First-principles data

Task: estimate the PBEsol result for double perovskite cesium sodium yttrium chloride.
Answer: theoretical band gap 5.04 eV

Task: estimate the LDA result for Sn2Sb2Te5 (space group R3m, No. 160).
Answer: theoretical band gap 0.00 eV

Q: What does r²SCAN give for MgCdZn2O4 (space group Amm2) (+1.6% uniaxial strain along [010])?
A: The theoretical band gap is 1.12 eV.

Q: What does r²SCAN give for a 2D sheet of lead(II) oxide (uniaxially strained in-plane by +1.2%, normal to a shortest lattice vector)?
A: The theoretical smallest direct gap is 3.247 eV.

Q: What does PBE give for ordered Ba0.5Sr0.5Hf0.5Ti0.5O3 (space group F-43m, No. 216)?
A: The electron effective mass is 0.67 electron masses.

Task: estimate the PBE result for vanadium sesquioxide (space group Pnma, No. 62).
Answer: density 5.275 g/cm³, mean distance to the nearest neighbour 2.009 Å, lattice constant a 7.240 Å, lattice constant b 2.730 Å, lattice constant c 9.550 Å and mean distance from the V site to its 7 nearest neighbours 2.105 Å
Experimentally, V2O3 (corundum, R-3c) has a density of 4.87 g/cm³ (given as specific gravity).

Task: estimate the PBE+D3(BJ) result for ordered SnS1.6Se0.4 (space group P-3m1, No. 164).
Answer: hole mass (harmonic mean over directions) 0.454 m_e

Task: estimate the r²SCAN result for LiTl2CrF6 (space group Fm-3m, No. 225).
Answer: magnetic moment 0.30 μB per atom

Task: estimate the LDA result for PbAl2ZrO6 (space group P4/mmm).
Answer: theoretical smallest direct gap 2.649 eV

Q: What does GFN1-xTB (tight binding) give for AlB5As6 (space group Amm2, No. 38) (remark: without LO-TO splitting)?
A: The highest zone-center phonon is 947 cm⁻¹.

Q: What does PBE give for Ho2Mn12P7 (space group P-6, No. 174)?
A: The lattice constant a is 9.272 Å and the lattice constant c is 3.592 Å.

Task: estimate the WC result for Pb3HgS2Te2 (space group P4/mmm, No. 123).
Answer: density of states within about 0.2 eV of the Fermi level 0.329 states/eV per atom

Q: What does PET-OMat-S (machine-learned potential) give for Mg4S2SeTe (space group Imma) (Imma order with 62% unlike pairs)?
A: The formation energy is -1.16 eV per atom.

Task: estimate the PBEsol result for Rb3Bi2 (space group C2/c, No. 15).
Answer: density of states within about 0.2 eV of the Fermi level 0.935 states/eV per atom

Q: What does PBE+D3(BJ) give for ordered W0.5Mo0.5O2 (space group P-6m2, No. 187)?
A: The lowest optical phonon at the zone centre (negative if imaginary) is 26.66 cm⁻¹.

Q: What does PBEsol give for tungsten trisulfide (space group P6/mmm, No. 191) (3 GPa)?
A: The volume is 26.3 Å³ per atom.